First-principles data

Cl<sub>2</sub>LuS<sub>2</sub>Sc (Pmm2, no. 25) by optB88-vdW -> maximum zone-centre vibrational frequency of the computational cell 355.0 cm-1
Ag<sub>2</sub>AlBSe<sub>2</sub>Te<sub>2</sub> (C2, no. 5) by r²SCAN -> maximum zone-centre vibrational frequency of the computational cell 517.0 cm-1, formation energy referenced to the I-4 phases of Ag<sub>2</sub>AlBSe<sub>4</sub> and Ag<sub>2</sub>AlBTe<sub>4</sub> 12.40 meV per atom
wurtzite mercury selenide by r²SCAN -> maximum zone-centre vibrational frequency of the computational cell 174.4 cm-1
AuHLaSb (P3m1, no. 156) by GGA-PBEsol -> maximum zone-centre vibrational frequency of the computational cell 1314 cm-1
Mn<sub>3</sub>Pt (Pm-3m, no. 221) by r²SCAN (remark: doubtful) -> maximum zone-centre vibrational frequency of the computational cell 309.4 cm-1
Na2MnSnS4 (I-4), +3% biaxial strain in the (001) plane by HSE -> maximum zone-centre vibrational frequency of the computational cell 362.2 cm-1, max. atomic spin moment m<sub>s</sub> 4.468 μB, E<sub>strain</sub> 2.889 meV per atom, ⟨σ<sub>∥</sub>⟩ (tension positive) 0.616 GPa
BaFeO<sub>6</sub>Ru (P312, no. 149) by r²SCAN -> maximum zone-centre vibrational frequency of the computational cell 683.6 cm-1, max. atomic spin moment m<sub>s</sub> 2.498 μB, formation energy referenced to the P-31m phases of BaRu<sub>2</sub>O<sub>6</sub> and BaFe<sub>2</sub>O<sub>6</sub> -3.600 meV per atom
tricopper arsenide (Cu<sub>3</sub>As) (Pm-3m, no. 221) by PET-OMAD-S (machine-learned potential) -> maximum zone-centre vibrational frequency of the computational cell 353.0 cm-1
ZnCdSb2P2 (P1) by MACE-MPA-0 (machine-learned potential) -> maximum zone-centre vibrational frequency of the computational cell 332.1 cm-1, formation energy referenced to the C2 phases of CdSbP and ZnSbP 2.669 meV per atom
Cd2MgHg2ZnS6 (Cm) by HSE -> maximum zone-centre vibrational frequency of the computational cell 352.8 cm-1, formation energy referenced to the Cm phases of Cd<sub>2</sub>Hg<sub>3</sub>ZnS<sub>6</sub> and Cd<sub>2</sub>Mg<sub>3</sub>ZnS<sub>6</sub> 0.387 meV per atom
HgS<sub>2</sub>Te (C2/m, no. 12) by HSE06+D3 -> maximum zone-centre vibrational frequency of the computational cell 363.9 cm-1
CoTi (P4/mmm, no. 123), on the lattice of CoMn by GGA-PBEsol -> maximum zone-centre vibrational frequency of the computational cell 390.4 cm-1, max. atomic spin moment m<sub>s</sub> 0.000 μB